First-principles data

Task: estimate the r2SCAN on HSE06 geometries result for the complex formed by a zinc substitutional and an arsenic substitutional in diamond cubic silicon (Fd-3m) (charge +1, spin 1, about C3v symmetry, nucleus: Si with 4 Si at 2.33 to 2.36 Å, 3.86 Å from the atom with the most spin, mean of 3 alike) (remark: the ground state is unsure; probably depends on the cell's size; the isotropic part lacks core polarization).
Answer: isotropic ²⁹Si hyperfine coupling a 1.27 MHz and axial ²⁹Si hyperfine coupling b (A∥ = a + 2b) -0.76 MHz